We ran PBE0-D3(BJ)/SMD//B3LYP-D4 on the aqueous cleavage of the Si-N bond of Si(NH2)2F-NHSiH3 (a cluster model of silicon nitride) by F⁻ (1 further explicit water, etchant at 1 mol/L, associative path) (remark: this method missed its lab check; with so few waters the separated reactants lie too high, so the etchant seems too reactive; ωB97M-V's Si-N barriers are far below those from measured etch rates) and found that its largest free energy barrier at 25 °C measured from the reactants or any preceding minimum is 86.3 kJ/mol and its log10 of the pseudo-first-order Eyring rate constant per bond in s⁻¹ at 25 °C and 1 mol/L etchant is -2.3.

We ran r2SCAN+rVV10//rev-vdW-DF2 on RuH2(PF3)2_ads on ruthenium (0001) (remark: the same calculation in rev-vdW-DF2 missed its lab check; a ligand is bound by another atom than usual) and found that its formation energy taking Ru(s), HF(g), PH3(g) and H2(g) as the reference states is -6.54 eV.

When the reaction Cl* + H* → HCl(g) (recombinative desorption) with one atom from each of two neighbouring top atoms that aren't dimerised (SiH-Cl and SiH-H) on otherwise H-covered Si/Ge(001)-(2×1) with 1 ML Si (2.56 nm² cell) is calculated with transition-state theory on RPBE//r2SCAN+rVV10 (remark: r2SCAN+rVV10 missed its lab check on barriers; a lower path may exist), the log₁₀ of the first-order rate constant for barrier crossing at 300 °C, in s⁻¹ is -4.4, the log₁₀ of the first-order rate constant for barrier crossing at 400 °C, in s⁻¹ is -1.8 and the log₁₀ of the first-order rate constant for barrier crossing at 500 °C, in s⁻¹ is 0.1.

We ran HSE06 ΔSCF on r2SCAN+rVV10 geometries on a surface O atom (bonded to 2 Si, and to Al of the adsorbate; 1.5 Å below the adsorbate-free surface's top heavy atom) beside intact adsorbed AlCl3 on SiO2(101) (α-cristobalite, 4.9 Si–CH3 nm⁻²) (coverage 0.61 per nm²) (remark: its lab check passed, but had no case like this) and found that its O 1s core-level binding energy (CLBE, from the surface's pre-adsorption vacuum level, aligned to one measured peak) is 538.27 eV and its oxygen 1s core-electron binding energy shift (ΔCEBE) from the same level in the substrate is 1.52 eV.

When the reaction Me* + H* → CH4 (ligand's removal by adsorbed hydrogen; following CH4 → Me* + H*) on Mo(110) surface, no adsorbates or surface termination groups (1.12 nm² cell) is calculated with transition-state theory on r2SCAN+rVV10 (remark: not checked against measurements; a higher saddle may lie on the way), the log₁₀ of the first-order rate constant for barrier crossing at 100 °C, in s⁻¹ is -7.8, the log₁₀ of the first-order rate constant for barrier crossing at 200 °C, in s⁻¹ is -3.2, the log₁₀ of the first-order rate constant for barrier crossing at 300 °C, in s⁻¹ is -0.2 and the log₁₀ of the first-order rate constant for barrier crossing at 400 °C, in s⁻¹ is 2.0.

When W on the In site in IGZO in P2/m (Ga and Zn ordered in rows, charge +3, on the In site with 6 O at 2.15 to 2.21 Å, atom: O with 1 W at 1.87 Å, 1 Zn at 2.15 Å and 2 In at 2.30 to 2.48 Å, 1.9 Å from the defect) is calculated with HSE06 ΔSCF on r2SCAN geometries (remark: such values missed their lab check), the O 1s binding energy shift with respect to the corresponding site in the pristine bulk is 1.68 eV and the ΔEB(O 1s) relative to the perfect-crystal O site average is 1.44 eV.

We ran RPBE on rescaled r2SCAN geometries on a free-standing 0.46 nm thick (111) film of Al in Fm-3m (2 atomic layers, 300 K, current along [10-1]) (remark: not checked against measurements) and found that its ballistic conductance per unit width at E − EF = -0.2 eV is 10.1 G₀/nm, its ballistic conductance per unit width at E − EF = -0.1 eV is 10.3 G₀/nm, its ballistic conductance per unit width at E − EF = +0.1 eV is 9.89 G₀/nm and its ballistic conductance per unit width at E − EF = +0.2 eV is 9.25 G₀/nm.

We ran rev-vdW-DF2 on r2SCAN+rVV10 geometries on the reaction Si-N + CH3OH → Si-OCH3 + H-N of one molecule with one Si-N bond in amorphous hydrogenated silicon carbonitride (a-SiCN:H) containing 39 at.% hydrogen (Si36N22C28H54 model) (at one 1.72 Å bond picked as typical, with the attacked Si bonded to 2 N and 2 C, and the leaving N to 3 Si at angles of 113° and 121° to the bond) (remark: not checked against measurements; the glass is a bond-switching model) and found that its E(pre-reaction complex) − E(empty glass) − E(free molecule) is -0.58 eV.

We ran rev-vdW-DF2 on adsorbed Nb(CH3)2 + adsorbed H → adsorbed Nb(CH3) + adsorbed CH4 on Si-terminated NbSi2(10-12) (remark: the surface itself rearranges; the saddle is only one stage's, and another may be higher; the path may not begin at the reactant's pose; DFT didn't follow the whole path) and found that its stretched Nb-C bond length in the TS geometry (bond breaking) is 2.29 angstrom, its C···H distance in the TS geometry (bond making) is 1.59 angstrom, its transition-state imaginary-mode wavenumber with immobile slab atoms, sign dropped is 976 1/cm, its q_ads(TS), net Bader charge is 0.12 e and its ΔZPE‡ (forward) is -0.06 eV.

We ran r2SCAN+rVV10 on the reaction [C6H4S]H* + RuO4 → [C6H4S]ORuO2(OH)* at a full inhibitor layer of benzenethiol (bound by PhSH → C6H5S* + ½ H2; 5.4 per nm²) on bare (111) face of copper (1.48 nm² cell) (remark: not checked against measurements) and found that its saddle-point energy relative to the isolated reactants is 0.08 eV and its energy change of reaction from isolated reactants to adsorbed products is -1.72 eV.

We ran r2SCAN+rVV10 on antipolar o-Hf0.5Zr0.5O2 (Pbca) with 18.8% Ga cation substitution compensated by 4.69% vacancies on the O sublattice (stress-free, one quasi-random Hf13Zr13Ga6O61 cell) (remark: not checked against measurements) and found that its total energy relative to the ferroelectric orthorhombic phase (Pca21) is -10.3 meV per formula unit.

When the reaction Si-H* + MoCl5 → Si-MoCl4* + HCl on Si(100)-(2×1) with two H per dimer, one on each dimer atom (1.18 nm² cell, gas at 10 Pa) is calculated with transition-state theory on optB88-vdW//r2SCAN+rVV10 (remark: r2SCAN+rVV10 missed its lab check on sticking probabilities; with estimated vibrations), the log₁₀ of the net reaction rate per surface site (s⁻¹) at 150 °C, side reactions ignored is 0.1, the log₁₀ of the net reaction rate per surface site (s⁻¹) at 250 °C, side reactions ignored is 0.0, the log₁₀ of the net reaction rate per surface site (s⁻¹) at 350 °C, side reactions ignored is 0.0 and the log₁₀ of the net reaction rate per surface site (s⁻¹) at 450 °C, side reactions ignored is 0.0.

We ran PBEsol on Mg on C's site in 4H-SiC in P63mc (4H polytype, quasi-cubic (k) C site, charge +4, Mg relaxed off the site, like an interstitial beside a vacancy) (remark: from a small supercell, whose images affect the defect strongly) and found that its interatomic distance between Mg and the closest of the carbon atoms neighboring it or its unrelaxed position is 2.16 angstrom, its interatomic distance between Mg and the closest of the silicon atoms neighboring it or its unrelaxed position is 2.35 angstrom, its Mg–Si distance for the 2nd to 3rd nearest Si atoms among the neighbors of Mg and of its initial site is 2.46 angstrom and its interatomic distance between Mg and the 4th nearest of the silicon atoms neighboring it or its starting position is 2.86 angstrom.

We ran HSE06 on r2SCAN geometries on an In atom (neighbours O at 2.01, 2.12, 2.16, 2.16 and 2.21 Å; nearest metal In at 3.08 Å; 3.91 Å from the defect) at an O vacancy (charge +1; the missing O was bonded to 3 In and 1 Zn; nearest metals In at 2.2 Å, In at 2.3 Å, Zn at 2.6 Å, In at 2.6 Å and Ga at 3.3 Å) in amorphous oxide with a metal composition of In:Ga:Zn = 4:1:1 (remark: a learned potential made the glass; it may ionize in a larger cell; this form is never the stable one in HSE06) and found that its atomic s spin population ρs in the PAW sphere is 0.007 electrons, its atomic p spin population (PAW sphere) is 0.001 electrons and its spin-up minus spin-down d occupation in the atom's PAW sphere is 0.001 electrons.

When MoO2Cl2 adsorbed on a full inhibitor layer of acetic acid (bound by AcOH + NH2* → C2H3O2* + NH3; 4.3 per nm²), less one molecule per cell, on amorphous Si3N4 with 4.3 NH2 and 4.3 NH per nm² (1.16 nm² cell, gas at 10 Pa) is calculated with transition-state theory on HSE06-D3(BJ)//r2SCAN+rVV10 (remark: not checked against measurements; one patch of a glass that a learned potential made; the slab has a lower form; with estimated vibrations), the log10 of the equilibrium fractional coverage of the molecular (non-dissociated) precursor state at 400 °C, ignoring its reactions is -3.0.

We ran optB88-vdW//PBE0-D3(BJ) on the gas-phase reaction SiH3OCH(CH2N(CH3)2)(CH3) → Hdmap + SiH2 (Hdmap: 1-dimethylamino-2-propanol) (remark: not checked against measurements) and found that its molar enthalpy of reaction at 298 K is 310.9 kJ/mol.

When an Al atom (bonded to 2 C, and to 2 Ni of the surface) of intact adsorbed AlHMe2 on clean NiAl(110) surface (coverage 1.08 per nm²) is calculated with r2SCAN+rVV10 (remark: partly dissociated, with a bond stretched by over 18%), the bonded Al–C distance is 1.98 angstrom, the shortest adsorbate–surface Al–Ni distance is 2.52 angstrom, the longest adsorbate–surface Al–Ni bond is 2.55 angstrom and the height z (z = 0 at the top heavy atom of the adsorbate-free surface) is 2.0 angstrom.

We ran LC-ωPBE-D3(BJ)/SMD//B3LYP-D4 on Si–O bond scission by HF2⁻(aq) in the As-doped oxide cluster model Si(OH)3-OAs(OH)2 (3 further explicit waters, etchant at 1 mol/L, associative path) (remark: this method missed its lab check) and found that its relative Gibbs energy of the pre-reactive complex (25 °C, separated reactants as zero) is 17.5 kJ/mol, its Gibbs free energy of the first transition state (Si-F bond formation and H transfer) relative to the separated reactants at 25 °C is 53.8 kJ/mol, its free-energy difference at 25 °C (first intermediate, an adduct, minus separated reactants) is 35.3 kJ/mol, its Gibbs free energy of the second transition state (H transfer) relative to the separated reactants at 25 °C is 39.4 kJ/mol, its ΔG(separated reactants → adduct Int2) at 25 °C is 38.0 kJ/mol and its relative Gibbs energy of TS3 (Si-O scission, 25 °C, separated reactants = 0) is 40.4 kJ/mol.

We ran HSE06 on Sn3Zr5N in P63/mcm (r2SCAN structure) and found that its specific Sharvin conductance, (0001) plane is 0.346 ×10¹⁵ S/m², its specific Sharvin conductance, (10-10) plane is 0.237 ×10¹⁵ S/m², its specific Sharvin conductance, (11-20) plane is 0.239 ×10¹⁵ S/m² and its specific Sharvin conductance, (10-11) plane is 0.320 ×10¹⁵ S/m².

We ran PBEsol on Rh(111) with Cr in a quarter of its top layer (remark: the added element's arrangement is assumed) and found that its d-band center of surface-layer Cr relative to the Fermi level is -0.08 eV and its d-band center of surface-layer Rh relative to the Fermi level is -1.85 eV.

We ran CCSD(T)//PBE0-D3(BJ) on the gas-phase reaction AuMe3(thf) → AuMe3 + THF (thf: tetrahydrofuran) and found that its bond dissociation enthalpy at 298 K is 81.5 kJ/mol.

When gaseous V(SiH3)Cl3 (name: trichloro(silyl)vanadium) is calculated with ωB97X-D3(BJ), the Hirshfeld charge on V is 0.27 e, the Hirshfeld group charge q(silyl) is 0.04 e, the algebraically smallest Hirshfeld charge of an individual chlorine atom is -0.12 e, the maximum Hirshfeld partial charge among the Cl atoms is -0.07 e, the Hirshfeld spin population on the V atom is 1.01 and the SiH3 group spin population (Hirshfeld) is -0.06.

When a neutral B atom interacting with a neutral S atom in vacuum (lowest electronic state found, relative to the separate atoms) is calculated with scalar-relativistic CCSD(T) (remark: not checked against measurements), the potential energy of interaction with the atoms 1.3 Å apart is -2.055 eV and the potential energy of interaction with the atoms 1.4 Å apart is -4.265 eV.

When the reaction [Cd(NO3)(H2O)5]⁺ + NO3⁻ ⇌ [Cd(NO3)2(H2O)4] + H2O in water (ligand, in any protonation state: nitrate) is calculated with r2SCAN-D4/SMD//B3LYP-D4 with 12 explicit outer waters (remark: the same calculation in ωB97M-V/SMD missed its lab check; the method's mean absolute error on like measurements is 1.9 log units), the log₁₀ K_bind (25 °C) is 1.3.

We ran HSE06 on r2SCAN+rVV10 geometries on P21/c Hf0.5Zr0.5O2 with 3.12% of the cations replaced by Ca, charge-balanced by O vacancies at 1.56% site concentration (clamped to the polar phase's (111) plane at -1% biaxial strain, in its own lowest orientation, one quasi-random Zr16Hf15CaO63 cell) (remark: not checked against measurements; the monoclinic phase is strongly distorted) and found that its calculated E_gap (counting any defect levels) is 5.4 eV.

We ran r2SCAN on Cu on In's site in zinc-blende InP in F-43m (charge -2) and found that its isotropic on-site force constant of Cu is 4.9 eV/Å².

We ran LAK on r2SCAN geometries on Ga-site-doped GaAs (F-43m) with 6.9×10²⁰ Si atoms per cm³ (3.12% of that sublattice) (periodic array of neutral dopants, at the undoped r2SCAN lattice, no spin-orbit coupling) (remark: not checked against measurements) and found that its energy of the L valley above the CBM (undoped) is 0.269 eV and its Δ(EL − Ec) of the L conduction valley on doping is 0.040 eV.

We ran a mean-field microkinetic model on rev-vdW-DF2 (worse than guessing on published processes) on RhAl-on-RhAl(110) thermal ALD (Al/Rh-terminated starting surface, RhCl3 pulse then AlH(CH3)2 pulse) (doses: 10 Pa for 2 s then 100 Pa for 10 s, with 5 s purges) (remark: this model missed its lab check; growth from the precursor alone may be false; saturation is unsure, as dense layers rebuild the surface; unlimited, CVD-like growth from an endless supply of gas, off the film's composition, with solid C favoured; the co-reactant alone keeps depositing its own metal; growth may be false, as a reactant would probably just condense) and found that its net per-cycle Al growth at 400 °C is 2400 atoms/nm² and its net per-cycle Rh growth at 400 °C is 1100 atoms/nm².

When V_Ca-V_Si divacancy in calcium monosilicide in Cmcm is calculated with r2SCAN + transition-state theory with r2SCAN vibrations (remark: this method missed its lab check on diffusion in compounds; uses lower magnetic states in which it wasn't relaxed), the log10 Dd ∥ c (defect diffusivity in cm²/s, T = 300 °C) is -13.3.

We ran ωB97M-V//ωB97X-D3(BJ) on the gas-phase dissociation NHCl⁺ → NH⁺ + Cl (remark: not checked against measurements; a ground state's spin is unsure) and found that its dissociation energy at 0 K is 5.68 eV.

When an unsupported 7-cation-layer ZrO2 (110) slab cleaved from the tetragonal P42/nmc phase (indexed on a 3.6 × 3.6 × 5.2 Å cell, bare) is calculated with r2SCAN+rVV10 (remark: not checked against measurements; it may have no barrier to the lower form; only metastable; the k-mesh can miss a band edge), the VBM depth below the mean vacuum level of the two faces is 7.43 eV, the electron affinity E_vac − EC (avg. of both sides) is 3.79 eV and the calculated E_gap (counting any surface states) is 3.6 eV.

When an In atom (bonded to 5 O; 3.30 Å from the defect) at interstitial H (charge +1; as a hydroxyl; nearest metals In at 2.6 Å, In at 2.7 Å, In at 2.7 Å, Ga at 2.9 Å and In at 3.0 Å) in amorphous oxide with a metal composition of In:Ga:Zn = 10:1:1 is calculated with r2SCAN (remark: not checked against measurements; a learned potential made the glass; without the cell's charged background, about 0.2 eV higher per unit of positive charge; with the core hole its sign may differ), the ΔEB(In 1s, initial state) with respect to the pristine-film In average is 0.42 eV and the initial-state contribution to the In 1s binding energy shift, referenced to the same atom with no defect present is -0.01 eV.